Computed values

Calculations on cubic PbMgLi2 (Fm-3m) with r²SCAN (remark: metallic, and in good metals electrons carry most of the heat) yield a bulk over shear modulus of 1.54, a longitudinal sound speed of 3.41 km/s, a transverse sound speed of 2.01 km/s, a mean sound speed of 2.23 km/s, a Debye temperature of 247 K and a minimum lattice thermal conductivity of 0.57 W/(m K).
With r²SCAN, we obtain for tetragonal AlGa2Sc3 (P4/mmm) a unscreened plasma energy of free electrons of 3.60 eV, a least unscreened plasma energy over polarisations of 3.31 eV, a lowest plasmon of 14.43 eV, a plasmonic quality −ε1/ε2 at 633 nm of 0.06, a sunlight absorbed by an opaque piece of 42 % and a daylight through a 10 nm film of 18 %.
Calculations on trigonal BiPbNaBr6 (P-31c) with r2SCAN+rVV10 yield a mean Bader basin volume (Na) of 10.0 Å³, a mean Bader basin volume (Pb) of 25.2 Å³, a mean Bader basin volume (Bi) of 21.9 Å³ and a mean Bader basin volume (Br) of 40.6 Å³.
With r2SCAN+U, we obtain for tetragonal WCdSbO6 (P42nm) a sizes of spin moments (with spin-orbit coupling, W) of 0.42 μB.
Calculations on monoclinic TiSe2O6 (P21/c) with r²SCAN yield a hole mass (at 13° from a) of 2.7 m_e, a hole mass (along b) of 4.5 m_e and a hole mass (at 13° from the normal to the ab plane) of 6.1 m_e.
Calculations on triclinic C16H24Br4N2Zn (P1) with r2SCAN+rVV10 yield a field gradient Vzz (Zn) of 1.94 ×10²¹ V/m², a field gradient's asymmetry (Zn) of 0.35, a quadrupole coupling size (Zn) of 5.72 MHz and a highest NQR line (Zn) of 1.68 MHz.
With r²SCAN, we obtain for tetragonal Mo2AcRbO8 (P4/nnc) a volume of 17 Å³/atom.
Calculations on the Mössbauer signal from 119Sn nuclei in monoclinic Sn2InSr2 (C2/m) with r²SCAN yield a mean isomer shift against CaSnO3 or SnO2 of 2.10 mm/s.
Calculations on cubic Ca6Ge2NF (Fm-3m) with r²SCAN yield a mean Bader basin volume (Ca) of 14.7 Å³, a mean Bader basin volume (Ge) of 49.2 Å³, a mean Bader basin volume (N) of 17.3 Å³ and a mean Bader basin volume (F) of 13.8 Å³.
Calculations on tetragonal Cu2Ni5W (I4/mmm) with r²SCAN yield a mean Bader basin volume (W) of 13.1 Å³, a mean Bader basin volume (Ni) of 11.0 Å³ and a mean Bader basin volume (Cu) of 11.2 Å³.
Calculations on orthorhombic RhCa2O4 (Cmmm) with r²SCAN yield a mean spins with what they induce (Rh) of 0.98 μB.
Calculations on GdDyCu2O2S2 (P4mm) with r2SCAN shifted to the HSE06 gap yield a refractive index at long wavelengths of 2.50, an electronic permittivity of 6.27, a refractive index at 589 nm of 2.64, a birefringence at long wavelengths of 0.100, a birefringence at 589 nm of 0.134 and an onset of direct absorption at 1 per μm of 2.78 eV.
Calculations on tetragonal Nb2La2O5Se2 (I4/mmm) with r²SCAN yield a unscreened plasma energy of free electrons of 2.51 eV, a least unscreened plasma energy over polarisations of 0.18 eV, a lowest plasmon of 1.28 eV, a width of clear window above plasmon of 1.73 eV, a sunlight absorbed by an opaque piece of 70 % and a daylight through a 10 nm film of 90 %.
Calculations on tetragonal Al2Zn2Sr (I4/mmm) with r²SCAN yield a bulk modulus of 63 GPa.
Calculations on Sr2Pd3CuAl4 (P-4m2) with r²SCAN yield a field gradient Vzz (Sr) of 1.84 ×10²¹ V/m², a field gradient's asymmetry (Sr) of 0.07, a quadrupole coupling size (Sr) of 13.6 MHz, a highest NQR line (Sr) of 2.26 MHz, a field gradient Vzz (Cu) of 3.70 ×10²¹ V/m² and a field gradient's asymmetry (Cu) of 0.00.
With r²SCAN, we obtain for Li4DyHo3S8 (R-3m) a volume of 20 Å³/atom.